Calculated properties

We ran hybrid DFT (HSE06) on a (11$\bar{2}$0)-oriented surface of GaV$_4$MgC$_2$ [#187] (4.4 Å thick film) and found that its theoretical E$_g$ is 0.00 eV.

We ran DFT (LDA) on V$_{\mathrm{Ga}}^{0}$ in Al$_4$Ga$_3$P$_7$ [#146] (28 atoms per supercell) (remark: doubtful: the moment doesn't fit the electron count, so bands are partly filled on this k-mesh) and found that its total spin moment per cell is 2.778 μB and its maximum local spin moment is 0.552 μB.

When Sn$_2$Ge$_3$S$_2$Se$_3$ [#8] is calculated with MACE-MPA-0 (machine-learned potential), the incompressibility is 33 GPa.

When Zr incorporated on the U sublattice (ZrU) in tetragonal UFe₂P₂ [No. 139] (1 in every 5 substituted) is calculated with DFT-PBEsol, the energy of substitution is -0.99 eV.

When YFeF6 [C2/m] is calculated with DFT-PBEsol, the atomic volume is 14.1 Å^3/atom.

When a (0 0 1)-oriented surface of ZrGd$_2$O$_5$ [#63] (16.3 Å thick film) is calculated with HSEsol, the theoretical E$_g$ is 4.01 eV.

We ran r²SCAN+D4 on C$_{\mathrm{i}}^{0}$ in Cu$_7$Ag [#65] (Cu-rich environment, 32 atoms per supercell) and found that its formation enthalpy is 2.27 eV.

When the (110) surface of Y2IrNi [Amm2] (8.4 Å film) is calculated with DFT (r2SCAN), the density of electronic states g(E) within roughly 0.2 eV on either side of the Fermi level is 0.500 states/eV per atom.

We ran r²SCAN+D3(BJ) on Bi substituting for Te (site 6 of 7) in Zr3TiSeTe7 [P3m1] (1 in 21) and found that its energy of substitution is 1.66 eV.

When Sb substituting for Te (site 6 of 8) in Cd3Zn5Te8 [Cm] (1 in 24) is calculated with hybrid DFT (HSE06) (remark: doubtful: a missing or small moment may come from starting with too little spin, or none), the theoretical maximum bandgap in the neighbourhood of the Fermi energy is 1.217 eV, the total spin moment per cell is 0.000 μB and the maximum local spin moment is 0.000 μB.

We ran hybrid DFT (HSE06) on Mg$_{\mathrm{Cu}}$ in orthorhombic CuSrO$_2$ (1 of 8 replaced) and found that its density of electronic states g(E) within roughly 0.4 eV on either side of the Fermi level is 0.163 states/eV per atom.

When the (100) surface of SrPd4In6 [I-42m] (10.5 Å film) is calculated with PET-OMat-S (machine-learned potential), the surface energy is 0.96 J m⁻².

We ran DFT (r2SCAN) on Ce$_{\mathrm{Nb}}$ (site 2 of 2) in β-NbBiO$_4$ (1 of 4 replaced) and found that its energy of substitution is 0.81 eV.

We ran DFT (r2SCAN) on a (1 1 0)-oriented surface of Cr$_8$V [#139] (12.0 Å thick film) and found that its mean nearest-neighbor separation is 2.417 Å, its slab thickness between the outermost nuclei is 9.987 Å and its minimum nearest-neighbour distance is 2.396 Å.

We ran PET-OMat-S (machine-learned potential) on a (0 1 0)-oriented surface of NbVO$_4$ [#35] (10.0 Å thick film) and found that its surface energy is 0.55 J m⁻².

When a (1 0 0)-oriented surface of ordered Ga$_{0.5}$Al$_{0.5}$Sb [#31] (17.3 Å thick film) is calculated with DFT-PBEsol, the CBM depth below vacuum is 3.97 eV.

We ran DFT (LDA) on a (0 0 1)-oriented surface of orthorhombic PbCl$_2$ (14.9 Å thick film) and found that its CBM depth below vacuum is 4.32 eV.

When N$_{\mathrm{i}}^{0}$ in Mo$_3$Zr$_3$N$_4$ [#155] (40-atom host supercell, chemical potentials taken from the elemental phases) is calculated with DFT-PBEsol, the formation enthalpy is -0.92 eV.

When GaInZnSe$_3$Te [#1] is calculated with r²SCAN+rVV10, the theoretical maximum bandgap in the neighbourhood of the Fermi energy is 1.552 eV and the theoretical energy gap between occupied and unoccupied states is 1.552 eV.

We ran hybrid DFT (HSE06) on a (100) thin film of NiPtFe (around 8 Å in thickness, indices relative to the ordered structure's axes, outermost Fe exchanged for Pd) and found that its work function φ is 4.82 eV.

When a (1 1 0)-oriented surface of In$_4$Pd$_5$Zr [#123] (4.7 Å thick film) is calculated with DFT (r2SCAN), the work function φ is 4.28 eV.

We ran DFT (r2SCAN) on MgYAl [P-62m] and found that its atomic volume is 23.7 Å^3/atom.

When P$_{\mathrm{S}}$ in a sheet of MoSSe (1 of 12 replaced) is calculated with r²SCAN+D3(BJ)-ATM (remark: doubtful), the ionization potential (IP) is 6.07 eV.

We ran r²SCAN+rVV10 on Ni$_{\mathrm{Ge}}$ in Bi$_2$Ge$_3$O$_9$ [#176] (1 of 6 replaced) and found that its energy of substitution is 4.65 eV.

When Co$_{\mathrm{Pt}}$ in NiPtBa$_6$ [#163] (1 of 4 replaced) is calculated with DFT (r2SCAN), the energy of substitution is 3.73 eV.

We ran HISS on TlRuTeO$_6$ [#149] and found that its theoretical E$_g$ is 0.00 eV.

When SnTiZn$_2$Na$_4$S$_2$Se$_6$ [#8] is calculated with hybrid DFT (HSE06), the formation energy from the elements is -0.98 eV/atom.

When Al$_{\mathrm{Zn}}$ (site 1 of 3) in Zn$_4$Pt$_3$La$_2$Mg [#21] (1 of 12 replaced) is calculated with optPBE-vdW, the density of electronic states g(E) within roughly 0.4 eV on either side of the Fermi level is 0.557 states/eV per atom.

We ran DFT (r2SCAN) on W$_{\mathrm{Nb}}$ in Al$_4$Nb$_2$Y [#139] (1 of 8 replaced) and found that its density of electronic states g(E) within roughly 0.4 eV on either side of the Fermi level is 0.472 states/eV per atom.

When Li$_{\mathrm{Zr}}^{0}$ in SnRhZrLi [#216] (32-atom host supercell, chemical potentials taken from the elemental phases) is calculated with rVV10 (remark: doubtful: it includes the strain energy of another functional's geometry), the formation enthalpy is 1.68 eV.

When Mg$_{\mathrm{Zn}}$ in ZnFe$_4$Ti [#216] (1 of 4 replaced) is calculated with BEEF-vdW (remark: doubtful: it includes the strain energy of another functional's geometry), the energy of substitution is 0.12 eV.

We ran DFT (r2SCAN) on ScAg2Zn [P4mm] and found that its density of electronic states g(E) within roughly 0.4 eV on either side of the Fermi level is 0.572 states/eV per atom.